ωB97M-V with measured sublimation enthalpies predicts that the reaction Ni(CH2CHCH2)Cp(g) + 16 H2O(g) → Ni(s) + 8 CO2(g) + 21 H2(g) (remark: this method missed its lab check) has a reaction enthalpy at 298 K of 4.85 eV.